{"compound": "GeS₂ glass", "system": "one triplet O2 molecule, lowest-energy solute site in one amorphous cell, centred 2.77 Å from the nearest atom of the solute-free host, minimum solute–host separation r(O–S) = 3.29 Å", "method": "r2SCAN+rVV10", "remark": "not checked against measurements; a learned potential made the glass; the search can miss sites where the gas takes an electron or reacts", "gas insertion energy E_ins (w.r.t. the free gas, negative for binding) [eV]": -0.27, "zero-point correction to the dissolution energy [eV]": 0.02}
{"compound": "V₂N", "space_group": "P3̄1m", "system": "antimony interstitial defect", "method": "r²SCAN", "remark": "not checked against measurements", "E_sol(Sb) vs. bulk Sb [eV]": 7.16}
{"compound": "NbB₂", "space_group": "P6/mmm", "system": "manganese interstitial defect", "method": "optB86b-vdW on r2SCAN geometries", "remark": "not checked against measurements; it pushes an atom of B off its site", "E_sol(Mn) vs. bulk Mn [eV]": 5.55}
{"compound": "WN", "space_group": "Pm-3m", "system": "interstitial Bi", "method": "PBEsol on r2SCAN geometries", "remark": "not checked against measurements; it pushes an atom of W off its site", "E_sol(Bi) vs. bulk Bi [eV]": 6.59}
{"compound": "IrAl", "space_group": "Pm3̄m", "system": "chromium replacing iridium", "method": "optB86b-vdW on r2SCAN geometries", "remark": "not checked against measurements", "heat of solution of chromium (references: bulk Cr and bulk Ir) [eV]": 1.34}
{"compound": "TiTaN₂", "space_group": "I4₁/amd", "system": "indium replacing nitrogen, ordered alloy", "method": "PBEsol on r2SCAN geometries", "remark": "not checked against measurements", "solution energy of In relative to bulk In and N₂ [eV]": 10.97}
{"compound": "Y₂O₃ glass", "system": "one H2 molecule, lowest-energy solute site in one amorphous cell, centred 1.78 Å from the nearest atom of the solute-free host, minimum solute–host separation r(H–O) = 1.99 Å", "method": "PBE0-D3(BJ) on r2SCAN+rVV10 geometries", "remark": "not checked against measurements; a learned potential made the glass; bonds of the glass change; for the intact gas, which may also react with the glass; counted from a lower form of the glass", "gas insertion energy E_ins (w.r.t. the free gas, negative for binding) [eV]": -0.07}
{"compound": "W", "space_group": "Pm-3n", "system": "Ni on W's site, the lowest of the inequivalent sites", "method": "r²SCAN", "remark": "not checked against measurements", "E_sol(Ni) vs. bulk Ni [eV]": 0.66}